First-principles data

Compound & Space group & Case & Functional & Remark & Average electron effective mass [m_0] \\
\hline
MgCN2 & R-3m & -2% uniaxial strain along [0001] & r2SCAN+rVV10 & - & 0.96 \\
KSbF6 & Fm-3m, No. 225 & - & r2SCAN & - & 1.07 \\
Sb3AsS6 & P21/m, No. 11 & - & r2SCAN+D3(BJ) & - & 0.29 \\
RbFeF6 & R-3, No. 148 & lattice fixed to that of KFeF6 & PBEsol & doubtful & 4.81 \\